r2SCAN gives S at the asymmetric 35.4° grain boundary (1 -4 1)/(-11 -4 5) (Σ27) in L12 Al3Sc (lowest-energy decoration found, 1.88 solute atoms per nm²) (remark: not checked against measurements; the solute changed the boundary's structure; counted from an added atom in the bulk, though it's lower there on a host's site; a lower structure may exist) a segregation energy from an interstitial site in bulk Al3Sc (negative if bound) (mean per solute atom) of -3.81 eV.
a mean-field microkinetic model on RPBE//rev-vdW-DF2 (worse than guessing on published processes) gives Mo thermal ALD on Mo(110) with Mo(C6H6)(CO)3 as the precursor and CH3CH(CH3)OH as the co-reactant (doses: 10 Pa for 2 s then 100 Pa for 10 s, with 5 s purges) (remark: this model missed its lab check; the model has no sink for the precursor's carbon, so any that stays limits growth; self-limited growth, with solid C favoured; the precursor alone deposits more if its residues can form a compound; not yet steady; growth that counts as self-limited may still rise with the dose) a net Mo growth per cycle (200 °C) of 4.5 atoms/nm² and a net Mo growth per cycle (300 °C) of 0.88 atoms/nm².
r2SCAN-D4/SMD//B3LYP-D4 with 12 explicit outer waters predicts that aqueous dissociation ([Hg(NH2OH)(H2O)5]^2+ = [Hg(NH2OH)(OH)(H2O)]^+ + 3 H2O + H^+) (ligand, in any protonation state: hydroxylamine) (remark: the same calculation in ωB97M-V/SMD missed its lab check; the method's mean absolute error on like measurements is 2.6 log units) has a pKa at 25 °C of 3.1.
harmonic transition-state theory on RPBE//rev-vdW-DF2 predicts that the reaction C2H5* → C2H4* + H* on Si/Ti-terminated C54-TiSi2(131) (axes a < b < c) has a log10 of the forward rate constant in s⁻¹ (200 °C) of 7.5, a log10 of the forward rate constant in s⁻¹ (300 °C) of 8.6, a log10 of the forward rate constant in s⁻¹ (400 °C) of 9.3 and a log10 of the backward rate constant in s⁻¹ (300 °C, per site at unit coverages) of 10.6.
HSE06 predicts that N on O's site next to a vacancy of O in MgO (Fm-3m) (charge 0, spin 1/2, about C2v symmetry, nucleus: Mg with 1 N at 2.04 Å and 4 O at 2.04 to 2.13 Å, 3.14 Å from the atom with the most spin, mean of 2 alike) (remark: the isotropic part lacks core polarization) has an isotropic ²⁵Mg hyperfine coupling a of -2.19 MHz and an axial ²⁵Mg hyperfine coupling b (A∥ = a + 2b) of -1.06 MHz.
rev-vdW-DF2 gives atomic H adsorbed on Al-terminated Al3Ta(110) precovered with 4.3 C2H5 per nm² (1.4 nm² cell) (remark: this method missed its lab check on clean surfaces) a formation energy (against H2(g)) of -0.39 eV and a change in adsorption energy from the clean surface (positive if weaker) of -0.45 eV.
r2SCAN gives a NbOClBr monolayer adopting the NbOI2 structure, bridging Cl and Br alternating, metals dimerized across Cl (relaxed from a polar initial structure) (remark: the same calculation in r2SCAN+rVV10 missed its lab check) a polar displacement of the metals along the metal-oxygen chain axis of 0.130 Å.
optB88-vdW//rev-vdW-DF2 predicts that the reaction Si2H6* → 2 SiH3* on Rh(211) precovered with 1.7 hfac per nm² (1.78 nm² cell, hfac: hexafluoroacetylacetonate) (remark: the same calculation in rev-vdW-DF2 missed its lab check on clean surfaces' barriers; an adsorbed state may be short-lived; only a state on top of the layer, and a chemisorbed one may have been missed; it may split as it lands; the layer has a lower arrangement that the search missed; the layer rearranges into a higher form than its reference, and a lower one may exist; the search may have missed a lower arrangement of the layer; the path may rise further; only an estimate, as no saddle converged) has an activation barrier from the adsorbed reactant of 0.35 eV.
r2SCAN gives a F-for-O substitution adjacent to a N-for-O substitution in hexagonal La2O3 (P-3m1) (net charge -2, on 6-fold O (O–La distance 2.73 Å) and 4-fold O (O–La distances 2.37 to 2.45 Å) sites) (remark: such values missed their lab check) an initial-state O 1s binding-energy shift from the perfect crystal (one atom 3.1 Å from the defect's centre, the lower in value of 2 sorts there) of -0.20 eV, an initial-state O 1s binding-energy shift from the perfect crystal (one atom 3.1 Å from the defect's centre, the higher in value of 2 sorts there) of -0.13 eV, an initial-state O 1s binding-energy shift from the perfect crystal (one atom 3.6 Å from the defect's centre, the lower in value of 2 sorts there) of -0.18 eV, an initial-state O 1s binding-energy shift from the perfect crystal (mean over 2 atoms 3.6 Å from the defect's centre, the higher in value of 2 sorts there) of -0.11 eV, an initial-state O 1s binding-energy shift from the perfect crystal (one atom 4.5 Å from the defect's centre) of -0.15 eV and an initial-state O 1s binding-energy shift from the perfect crystal (one atom 5.2 Å from the defect's centre) of -0.24 eV.
r2SCAN gives B on C's site next to O on C's site in C (Fd-3m) (in its lowest form at each charge) (remark: the spin is unsure) a relaxation volume (charge -1, Fermi level at the valence band top) of 5.6 Å³, a relaxation volume (charge -1, Fermi level at the conduction band bottom) of 4.8 Å³, a slope of the formation energy with tensile biaxial strain in the (001) plane (charge -1, Fermi level at the valence band top, minimum over orientations) of -322 meV/%, a slope of the formation energy with tensile biaxial strain in the (001) plane (charge -1, Fermi level at the valence band top, maximum over orientations) of -198 meV/%, a slope of the formation energy with tensile strain under uniaxial stress along [110] (charge -1, Fermi level at the valence band top, minimum over orientations) of -204 meV/% and a slope of the formation energy with tensile strain under uniaxial stress along [110] (charge -1, Fermi level at the valence band top, maximum over orientations) of 9 meV/%.
rev-vdW-DF2 gives the reaction SiHCl3* → SiHCl2* + Cl* on Si-terminated PtSi(011) (axes b < a < c) precovered with 5.1 F per nm² (1.58 nm² cell) (remark: not checked against measurements; the surface itself rearranges; the layer rearranges into a higher form than its reference, and a lower one may exist) a reaction energy (each species adsorbed separately) of 0.16 eV.
RPBE gives S on a lattice site in Al (remark: the same calculation in PBEsol missed its lab check) a lowest principal value of the elastic dipole (positive if it expands the crystal) of 1.9 eV, a middle principal value of the elastic dipole (positive if it expands the crystal) of 4.0 eV and a highest principal value of the elastic dipole (positive if it expands the crystal) of 4.0 eV.
r2SCAN molecular dynamics gives one impact of a neutral 25 eV Kr atom on bare α-quartz SiO2(0001), siloxane-reconstructed (incident along the normal, aimed at a point 0.1 Å from the highest Si atom, on a line that passes 1.57 Å from O at the top and 1.51 Å from O 0.1 Å below the top, slab at 0 K) (remark: not checked against measurements; one trajectory, not a mean) a number of the slab's bonds left broken of 0.00.
r2SCAN-D4/SMD//B3LYP-D4 with no outer waters gives the aqueous conversion of [Ru(C10H12N2O8)(H2O)]²⁻ (octahedral, singlet, ligand bound by 2 amine N and 3 carboxyl O) to [Ru(C10H12N2O8)]²⁻ (octahedral, singlet, ligand bound by 2 amine N and 4 carboxyl O) (balanced by liquid water; ligand, in any protonation state: ethylenediaminetetraacetate) (remark: not checked against measurements) a standard Gibbs energy change at 25 °C of -11.6 kJ/mol.
HSE06 on r2SCAN geometries predicts that an H atom (neighbours Zn at 1.62 Å (which has 4 O), In at 1.82 Å (4 O); nearest O at 2.58 and 2.59 Å) at an O vacancy holding two H (charge 0; as two H on metals; the missing O was bonded to 1 In and 3 Zn; nearest metals Zn at 1.8 Å, In at 1.8 Å, Zn at 2.2 Å, Zn at 2.7 Å and In at 3.2 Å) in indium zinc oxide (amorphous, 1 In per 2 Zn) (remark: such values missed their lab check, which had only other elements; a learned potential made the glass) has a quadrupole coupling C_Q of ²H of 0.099 MHz and a field-gradient asymmetry η of 0.09.
r2SCAN gives interstitial H in amorphous In-Ga-Sn-Zn oxide (In:Ga:Sn:Zn = 2:1:1:2) (145-atom sample no. 6) (remark: a learned potential made the glass; the activation energy is too high, to judge by measurements on In-Ga-Zn oxides) a long-range migration barrier from the deepest site (charge +1) of 1.55 eV.
r2SCAN gives Ag at the (310)[001] Σ5 STGB of bcc W (segregant areal density 1.26 nm^-2) (remark: this method missed its lab check) a segregation energy from its most stable site in bulk W (negative if bound) (most stable site) of -0.87 eV.
CCSD(T)//ωB97X-D3(BJ) predicts that the gas-phase dissociative ionization e⁻ + InMe3(SMe2) → InMe3⁺ + Me2S + 2 e⁻ (remark: not checked against measurements) has a thermochemical threshold energy at 0 K of 8.66 eV.
harmonic transition-state theory on RPBE//rev-vdW-DF2 predicts that the RuCl2(CO)3 + AlCl2 → RuCl(CO)3 + AlCl3 reaction with all species adsorbed on Al/Ru-terminated RuAl(110) (remark: the saddle has no imaginary mode on a rigid slab) has a log10 of the forward rate constant in s⁻¹ (200 °C, per site at unit coverages) of 8.7, a log10 of the forward rate constant in s⁻¹ (300 °C, per site at unit coverages) of 9.4, a log10 of the forward rate constant in s⁻¹ (400 °C, per site at unit coverages) of 9.8 and a log10 of the backward rate constant in s⁻¹ (300 °C, per site at unit coverages) of 5.7.
HSE06 on r2SCAN geometries predicts that a Zn atom (bonded to 4 O; 3.47 Å from the defect) at an O vacancy holding one H (charge +1; as H on metal; the missing O was bonded to 1 Ga and 2 Zn; nearest metals Ga at 1.7 Å, Zn at 1.9 Å, Zn at 2.1 Å, Ga at 3.2 Å and Zn at 3.2 Å) in amorphous Ga-Zn oxide (Ga:Zn = 1:5) (remark: such values missed their lab check; a learned potential made the glass) has a quadrupole coupling C_Q of ⁶⁷Zn of -17.4 MHz.
r2SCAN+rVV10 with HSE06 band edges predicts that P at an interstitial site in CdTe (dopant-favourable growth limit, μ_P − μ_P(elemental) = 0 eV) (remark: a lower state may be missing; not checked against measurements) has a formation energy with Fermi level at valence band top (charge +3) of 1.80 eV, a formation energy with Fermi level at valence band top (charge +2) of 1.75 eV, a formation energy with Fermi level at valence band top (charge +1) of 1.78 eV, a formation energy with Fermi level at valence band top (charge 0) of 2.63 eV, a formation energy with Fermi level at valence band top (charge -1) of 3.74 eV and a formation energy with Fermi level in mid gap of 2.56 eV.
r2SCAN gives an excess Ge atom in non-crystalline W2C (optimized from starting points in the largest free-volume pockets, avg. over sites) (remark: not checked against measurements; a learned potential made the glass; an estimate, as the glass settled further at some sites) a solution energy (against bulk Ge) of 1.08 eV.
PBEsol (partly with r2SCAN force constants) + T-matrix and Boltzmann transport predicts that a Ce-for-Zn substitution in ZnInGaO4 (R3m) (ordered host, defect charge +2, defect density 1E20/cm³, carrier scattering of phonons omitted, direction-averaged) (remark: the same calculation in r2SCAN missed its lab check on dopants that give free carriers; the defect's scattering is probably a little low; the real, disordered material conducts heat much less well; probably a little high, from the phonon mesh) has a reduction of the lattice thermal conductivity at 300 K of 40 % and an added thermal resistivity at 300 K of 30 m K/kW.
r2SCAN on HSE06 geometries predicts that a Mn-for-Ti substitution in anatase (TiO2) (charge -1, spin 2, about D2d symmetry, nucleus: Mn with 6 O at 1.90 to 2.02 Å, part of the defect and with the most spin) (remark: transition-metal guests' couplings missed their lab check; the orbital term is left out, and may be large) has an isotropic ⁵⁵Mn hyperfine coupling a of -128 MHz and an axial ⁵⁵Mn hyperfine coupling b (A∥ = a + 2b) of -30.7 MHz.
ωB97X-D3(BJ) predicts that the entrance-channel complex of the gas-phase Mo(CO)5 + H2S → MoH(SH)(CO)5 oxidative addition (singlet spin state) has a S-H distance (bond that the reaction breaks) of 1.34 Å, a S-H Mayer bond order (bond that the reaction breaks) of 0.95, a Mo-S distance (bond that the reaction forms) of 2.55 Å, a Mo-S Mayer bond order (bond that the reaction forms) of 0.54, a Mo-H distance (bond that the reaction forms) of 3.21 Å and a Mo-H Mayer bond order (bond that the reaction forms) of 0.00.
PBEsol ΔSCF on r2SCAN+rVV10 geometries predicts that a surface Hf atom (bonded to 6 O, and to Cl of the adsorbate; 3.1 Å below the adsorbate-free surface's top heavy atom) beside the adsorbed product of the step O-H* + O-HfCl3* → (O)2HfCl2* + HCl (earlier: HfCl4 binds at O-H and loses Cl as HCl) on amorphous HfO2 with 6.7 OH groups/nm² (at a coverage of 0.84/nm²) (remark: its lab check passed, but had no case like this; one small patch, and a learned potential made the glass; the product may have lower forms; less sure for a transition metal in a compound) has a core-level Hf 4f7/2 binding-energy shift (relative to the substrate's own line) of 0.38 eV.
transition-state theory on rev-vdW-DF2//r2SCAN+rVV10 gives the reaction H2S → SH* + H* (dissociative adsorption) on adsorbate-free GaAs(110) (1.35 nm² surface cell) (remark: r2SCAN+rVV10 missed its lab check on barriers) a log10 of the rate constant of crossing the barrier in s⁻¹ (from the adsorbed state, 300 °C) of 5.0 and a log10 of the rate constant of crossing the barrier in s⁻¹ (from the adsorbed state, 400 °C) of 6.1.
r2SCAN + harmonic transition-state theory gives the Ge_2Si≡Ge• defect near the interface of SiO2 on unstrained Si0.25Ge0.75(001) (0.5 Å into the Si0.25Ge0.75 from interface 2, total charge 0, reaction: Ge-H → bare Ge + H on a nearby anion) (remark: one path at one site in one model; only H's modes are counted; no tunnelling; the same calculation in HSE06 missed its lab check) a kinetic isotope effect on the forward rate, hydrogen over deuterium (at 125 °C) of 2.3, a kinetic isotope effect on the forward rate, hydrogen over deuterium (at 400 °C) of 1.8, a kinetic isotope effect on the reverse rate, hydrogen over deuterium (at 125 °C) of 5.3 and a kinetic isotope effect on the reverse rate, hydrogen over deuterium (at 400 °C) of 2.9.
r2SCAN+rVV10 gives a slab model of the tetragonal ZrO2 (101) surface (P42/nmc, free-standing, 6 cation layers) (indexed on a 3.6 × 3.6 × 5.2 Å cell, with 2 H2O taken up on each face, doped with 2 N for O and 1 O vacancy per 45 Å² cell, dopants in the middle layers) (remark: not checked against measurements; sensitive to the arrangement of H) a magnitude of the change on doping in the vacuum-level step of 0.17 eV.
r2SCAN predicts that a K-for-Ga substitution in ordered Ga0.125Al0.875N (Cm) (alloy with ordered site occupancies) has a unpaired electrons (charge -1) of 1 and a unpaired electrons (charge -2) of 0.0.
r2SCAN+rVV10 gives the reaction HCl(g) → HCl(surface, split or whole) on Ge(110), each top Ge atom capped by one H, after adsorption of 2.9 HCl nm⁻² (1.36 nm² surface cell) (remark: this method missed its lab check on metals; a rebuilt layer, which a real surface needn't reach) a mean reaction energy (from zero up to this coverage) of -0.30 eV and a mean reaction energy (from 2.2 per nm² up to this coverage) of -0.17 eV.
transition-state theory with Eckart tunneling on ωB97M-V//ωB97X-D3(BJ) predicts that the gas-phase abstraction Rh(EtCp)(CO)2 + CH3 → Rh(cyclo[C(CHCH3)CHCHCHCH])(CO)2 + CH4 (remark: not checked against measurements) has a log10 of the reaction probability per collision (100 °C, high-pressure limit) of -8.8, a log10 of the reaction probability per collision (200 °C, high-pressure limit) of -8.0, a log10 of the reaction probability per collision (300 °C, high-pressure limit) of -7.3 and a log10 of the reaction probability per collision (400 °C, high-pressure limit) of -6.8.